First-principles data

r2SCAN meta-GGA predicts that Ca2HgSSe2 [Cmc21] has a formation energy from the elements of -1.50 eV atom⁻¹. GGA-PBEsol predicts that InAl2NP2 [Imm2] has a formation energy from the elements of -0.53 eV atom⁻¹. r2SCAN meta-GGA predicts that Sr2IrCuC [P4/mmm] has a formation energy from the elements of -0.15 eV atom⁻¹. r2SCAN meta-GGA gives Mg2CuInS4 [I-42m] a formation energy from the elements of -1.15 eV atom⁻¹. GGA-PBEsol gives ordered Si0.375Ge0.625 [R3m] a formation energy from the elements of 0.01 eV atom⁻¹. PET-OMAD-S+D3(BJ) (machine-learned potential) predicts that sulvanite-type Cu3VTe4 [P-43m] has a formation energy from the elements of -0.07 eV atom⁻¹. GGA-PBEsol gives Rb4ZnSb2 [R-3m] a formation energy from the elements of -0.40 eV atom⁻¹. PET-MAD-S 1.6 (machine-learned potential) predicts that Y2PdCuAl4 [Amm2] has a formation energy from the elements of -0.67 eV atom⁻¹. SevenNet-l3i5 (machine-learned potential) predicts that AgCuSi [F-43m] has a formation energy from the elements of 0.20 eV atom⁻¹. r²SCAN+SOC gives MgCd2ZnSSe3 [Pm] a formation energy from the elements of -0.95 eV atom⁻¹. GGA-PBEsol gives Rb2SrOsO6 [Fm-3m] a formation energy from the elements of -1.76 eV atom⁻¹. OFR2 gives NaIn3P2Se2 [P-4m2] a formation energy from the elements of -0.59 eV atom⁻¹. PET-MAD-S 1.6 (machine-learned potential) gives Ca6SnS8 [Fm-3m] a formation energy from the elements of -2.09 eV atom⁻¹. DFT-LDA gives Sr2ZrAlO6 [Fm-3m] a formation energy from the elements of -3.34 eV atom⁻¹. r2SCAN meta-GGA gives Hf4Ge3C [Pm-3m] a formation energy from the elements of -0.49 eV atom⁻¹. vdW-DF3-opt2 predicts that ordered MgTe0.25S0.75 [P-43m] has a formation energy from the elements of -1.36 eV atom⁻¹.